At the PBEsol on HSE06 geometries level, C on O's site next to Nb on Zr's site in monoclinic ZrO2 (P21/c) (charge -2, spin 1/2, on the O site with 4 Zr at a mean 2.21 Å, about C1 symmetry, nucleus: Nb with 1 C at 2.02 Å and 6 O at 2.10 to 2.33 Å, part of the defect and with the most spin) (remark: transition-metal guests' couplings missed their lab check; the orbital term is left out, and may be large) shows an anisotropic hyperfine constant b of ⁹³Nb (A∥ = a + 2b) of -69.2 MHz.

According to DD-PBE0 on HSE06 geometries, a niobium dopant on a gallium site (NbGa) in GaP (charge +1, spin 1/2, about D2d symmetry, nucleus: Nb with 4 P at 2.42 Å, part of the defect and with the most spin) (remark: transition-metal guests' couplings missed their lab check; the orbital term is left out, and may be large) has an anisotropic hyperfine constant b of ⁹³Nb (A∥ = a + 2b) of -67.8 MHz.

At the DD-PBE0 on HSE06 geometries level, F on O's site next to Nb on Hf's site in monoclinic HfO2 (P21/c) (charge 0, spin 1, on the O site with 3 Hf at a mean 2.08 Å, about C1 symmetry, nucleus: Nb with 6 O at 2.09 to 2.27 Å and 1 F at 2.22 Å, part of the defect and with the most spin) (remark: transition-metal guests' couplings missed their lab check; the orbital term is left out, and may be large) shows an anisotropic hyperfine constant b of ⁹³Nb (A∥ = a + 2b) of -26.2 MHz.

At the DD-PBE0 on HSE06 geometries level, a niobium dopant on a silicon site (NbSi) in 4H-SiC (4H polytype, charge -1, spin 1, on the quasi-cubic site of Si, about C3v symmetry, nucleus: Nb with 5 C at 2.08 to 2.78 Å, part of the defect and with the most spin) (remark: transition-metal guests' couplings missed their lab check; the orbital term is left out, and may be large) shows an anisotropic hyperfine constant b of ⁹³Nb (A∥ = a + 2b) of 21.6 MHz.